Crystal  Space group  Functional  Result
Ga4MgY  P-6m2  DFT (r2SCAN)  elastic stiffness constant C11 109 GPa; elastic stiffness constant C12 85.6 GPa; elastic stiffness constant C13 35.2 GPa; elastic stiffness constant C33 101 GPa; elastic stiffness constant C44 64.7 GPa
orthorhombic MnGeN2  -  DFT (r2SCAN)  elastic stiffness constant C44 70.9 GPa; elastic stiffness constant C55 63.8 GPa; elastic stiffness constant C66 77.0 GPa
Fe2O(PO4)  C2/c  r2SCAN+U  elastic stiffness constant C46 -0.7 GPa
C11H16O3  C222_1  r2SCAN+rVV10  elastic stiffness constant C44 8.1 GPa; elastic stiffness constant C55 6.6 GPa; elastic stiffness constant C66 10.1 GPa